First-principles data

an O vacancy holding one H in amorphous Ga-Zn oxide (Ga:Zn = 5:1) (mean over sites, Fermi level at the conduction band minimum, against ½O2 and ½H2) was studied in HSE06 hybrid DFT (remark: a learned potential made the glass; not checked against measurements; at some sites another trap is over 1 eV lower), where its formation energy at charge -1 equals 4.27 eV.
A Ga atom (bonded to 4 O; to 5 O without the defect; 2.22 Å from the defect) at an O vacancy (charge 0; the missing O was bonded to 2 Ga and 2 Zn; nearest metals Zn at 2.1 Å, Ga at 2.2 Å, Ga at 2.2 Å, Zn at 2.3 Å and Ga at 3.5 Å) in amorphous Ga-Zn-O with Ga:Zn = 2:1 was studied in r2SCAN meta-GGA (remark: not checked against measurements; a learned potential made the glass; with the core hole its sign may differ), where its initial-state ΔBE(Ga 1s) vs. the Ga mean in the defect-free film equals -0.19 eV and its initial-state Ga 1s core-level binding energy shift relative to the same atom in the defect-free structure equals 0.22 eV.
Within RPBE on PBEsol geometries, Ir-site Rh impurity at the edge dislocation (b = 1/2⟨110⟩) in cubic Ir (Fm-3m) (Burgers vector 1/2⟨110⟩, line along ⟨112⟩, glide plane (111), one defect per 9.4 Å of line) (remark: the same calculation in r2SCAN missed its lab check in other metals) is found to have a dislocation binding energy Eb (Eb > 0 means attraction) of 0.09 eV.
Within r2SCAN-D4//ωB97X-D3(BJ), the protolytic cleavage of a ligand from MoF5 by (CH3)2NNH2 yielding Mo(CH3N(CH3)NH)F4 and HF in the gas phase (remark: the same calculation in ωB97M-V missed its lab check on transition metals' reaction enthalpies) is found to have a ΔH_rxn at 298 K of -56.4 kJ mol⁻¹.
an isolated P adatom on Os(0001) was studied in r2SCAN+rVV10, where its adatom–Os bond length (shortest) at the most stable site equals 2.34 angstrom, its zad − z_top(clean) at the lowest-energy site equals 1.67 angstrom, its q_Bader at the most stable adsorption site equals -0.15 e, its magnitude of the Hirshfeld atomic spin population N↑ − N↓ of the adatom at the minimum-energy site equals 0.00 μ_B and its energy in the hcp hollow less that in the fcc hollow equals -0.295 eV.
The vacancy-C pair (V_Si–C_Si) in 4H-SiC (P6_3mc) (on the hexagonal site of Si and the quasi-cubic site of Si, net spin 2 μB at charge 0 and 3 μB at charge -1, in a metastable form at charge 0) was studied in HISS (remark: may be a broken-symmetry spin state; the spin is unsure; such values missed their lab check), where its emission FWHM at 0 K for electron capture in charge state 0 equals 0.33 eV and its emission bandwidth at 0 K for hole capture by a center of charge -1 equals 0.34 eV.
gaseous MoO2Cl(OMe) (name: chloro(methoxo)dioxomolybdenum) was studied in binary-encounter-Bethe (BEB) theory on Hartree-Fock orbitals with an ωB97M-V threshold (remark: not checked against measurements), where its Maxwellian electron-impact ionization rate coefficient at Te = 2 eV equals 9.7e-17 m³/s, its Maxwellian electron-impact ionization rate coefficient at Te = 3 eV equals 1.2e-15 m³/s and its Maxwellian electron-impact ionization rate coefficient at Te = 5 eV equals 1e-14 m³/s.
Within HSE06 on r2SCAN geometries, an H atom (neighbours In at 1.87 Å (which has 5 O), In at 1.99 Å (5 O); nearest O at 2.45 and 2.66 Å) at an O vacancy holding one H (charge +1; as H on metal; the missing O was bonded to 4 In; nearest metals In at 1.9 Å, In at 2.1 Å, In at 2.4 Å, In at 2.6 Å and In at 3.3 Å) in amorphous In-Zn oxide (In:Zn = 2:1) (remark: such values missed their lab check, which had only other elements; a learned potential made the glass) is found to have a ²H C_Q of 0.059 MHz and an EFG asymmetry parameter η of 0.13.